Task: estimate the GGA-PBEsol result for a neutral missing N atom (Va_N) (site 1 of 3) in Zr4VC2N3 (space group Imm2) (30-atom cell, from the pure elements).
Answer: defect formation energy 2.42 eV

Q: What does PET-OMAD-S (machine-learned potential) give for a neutral missing Ti atom (V_Ti) (site 2 of 2) in Ti4InN2S (space group P-6m2) (32-atom cell, from the pure elements)?
A: The defect formation energy is 2.95 eV.

Task: estimate the GGA-PBEsol result for a neutral Fe vacancy in C15 YbFe2 (space group Fd-3m) (24-atom cell, Yb-rich) (remark: doubtful).
Answer: defect formation energy 1.84 eV

Q: What does r²SCAN give for a neutral La-on-Zn antisite (La_Zn) (site 2 of 3) in MgLa2Pt3Zn4 (space group P-4m2) (30-atom cell, from the pure elements)?
A: The defect formation energy is 0.65 eV.

Task: estimate the HSE result for neutral interstitial H (H_i) in SrIn6Ga2 (space group P4/mmm) (36-atom cell, from the pure elements) (remark: doubtful: it includes the strain energy of another functional's geometry).
Answer: defect formation energy 0.77 eV

Task: estimate the optB88-vdW result for a neutral missing Ru atom (V_Ru) (next to 1 Al and 7 Ti) in Ti5Ru6Al (space group Immm) (24-atom cell, from the pure elements) (remark: doubtful: it includes the strain energy of another functional's geometry).
Answer: defect formation energy 2.78 eV

Task: estimate the PET-MAD-S 1.6 (machine-learned potential) result for a neutral Nb-on-Hf antisite (Nb_Hf) in Hf2NbC3 (space group I4/mmm) (30-atom cell, from the pure elements).
Answer: defect formation energy 0.83 eV

Task: estimate the PET-OMat-S (machine-learned potential) result for a neutral missing B atom (V_B) in TaMnB4 (space group P6/mmm) (48-atom cell, from the pure elements).
Answer: defect formation energy 0.72 eV